DFT results

compound; symmetry; system; functional; remark; result
reaction AlH2(EtCp)* → AlH2* + (EtCp)* on Al-terminated Ni2Al3(10-11); -; -; harmonic transition-state theory on RPBE//rev-vdW-DF2; an adsorbate's ring lies on the surface, and has nearly left its metal; "log10 of the rate constant of the forward reaction in s⁻¹ at 200 °C 13.0; log10 of the rate constant of the forward reaction in s⁻¹ at 300 °C 13.1; log10 of the rate constant of the forward reaction in s⁻¹ at 400 °C 13.1"
clean (100) surface of tungsten; -; one impact of a neutral 15 eV He atom, 0 K slab, normal-incidence trajectory whose line lies 1.16 Å and 1.63 Å from two W atoms at the top; r²SCAN; "not checked against measurements; one trajectory, not a mean; too near zero to tell its sign"; post-impact energy of the relaxed slab and all species leaving it, kinetic energy excluded, with respect to the original slab and the isolated projectile -0.10 eV
amorphous oxide of In and Ga in the atomic ratio 3:1; -; O atom (bonded to 3 In and 1 Ga at 1.89 to 2.36 Å), pristine structure from quench run 8; r²SCAN with semicore states; "such values missed their lab check; a learned potential made the glass"; ¹⁷O quadrupole coupling constant (C_Q) -2.16 MHz
AlN; P63mc; Be_Al at a c-type screw threading dislocation, b = [0001], u = [0001], lowest-energy core of those found, linear defect density 1/(10.0 Å); HSE06 on r²SCAN geometries; the same calculation in r2SCAN missed its lab check in Si; defect–dislocation interaction energy at defect charge q = -1, with attraction counted as positive 2.21 eV
amorphous InGaZnO4 with 6.9 OH/nm²; -; band of the O-H stretch of OH bonded to two Zn (one mode per cell) at the reacting site before the step O-H* + O-ZnEt* → (O)2Zn* + C2H6 (earlier: ZnEt2 binds at O-H and loses Et as C2H6), cell area 1.2 nm²; GGA-PBEsol; "not checked against measurements; one small patch, and a learned potential made the glass"; IR band intensity per simulation cell (electric field along the surface normal) 10 km/mol
elementary step RhCl(CO)2* → Rh(CO)2* + Cl* on C2H5-covered Rh(111) with 5.0 preadsorbed C2H5 per nm²; -; surface cell area 1.01 nm²; rev-vdW-DF2; "this method missed its lab check on clean surfaces' barriers; the layer rearranges into a higher form than its reference, and a lower one may exist"; activation energy from the adsorbed reactant 0.14 eV
zinc-blende GaAs; F-43m; Si on As's site next to a vacancy of Ga, net spin 1 μB at charge -1 and 0 μB at charge -2; HSE; one charge is never the lowest (negative U); "transition level ε(-1/-2) measured from the VBM 0.43 eV; transition level ε(-1/-2) measured down from the CBM 0.92 eV"
rutile GeO2; P42/mnm; vacancy–silicon complex (v_Ge–Si_Ge), charge -3, spin 1/2, about C1 symmetry, nucleus: Ge with 6 O at 1.77 to 1.95 Å, 3.55 Å from the atom with the most spin; DD-PBE0 on HSE06 geometries; the isotropic part lacks core polarization; "⁷³Ge isotropic HF parameter a 0.61 MHz; ⁷³Ge dipolar hyperfine constant T (A∥ = a_iso + 2T) -0.06 MHz"